{"formula": "TiN(001)/a-Al₂O₃/TiN(001) MIM stack with an additional O areal density of 5.2 nm⁻²", "case": "interface 1", "xc": "LAK", "remark": "one small model of the interface; the same calculation in HSE06 failed its lab check on electron barriers", "p-type Schottky barrier height (Fermi level to oxide VBM) [eV]": 1.30}
{"formula": "Pt(111)/a-HfO₂/Pt(111) sandwich structure", "case": "interface 1", "xc": "LAK", "remark": "one small model of the interface; run without spin; the same calculation in HSE06 failed its lab check on electron barriers", "p-type Schottky barrier height (Fermi level to oxide VBM) [eV]": 1.82}
{"formula": "a stack of amorphous SiO2 between W(110) electrodes with 1.8 more O per nm²", "case": "interface 2", "xc": "HSE06", "remark": "one small model of the interface; this method failed its lab check on electron barriers", "p-type Schottky barrier height (Fermi level to oxide VBM) [eV]": 4.56}
{"formula": "MIM capacitor stack with an amorphous SiO₂ dielectric, Ru(0001) electrodes and 1.1 added O atoms per nm²", "case": "interface 1", "xc": "HSE06", "remark": "one small model of the interface; run without spin; this method failed its lab check on electron barriers", "p-type Schottky barrier height (Fermi level to oxide VBM) [eV]": 4.13}